crystal; system; method; calculated band-gap energy [eV]
Ti2S3Se; sheet, -1% uniaxial strain along a shortest lattice vector; DFT-LDA; 0.15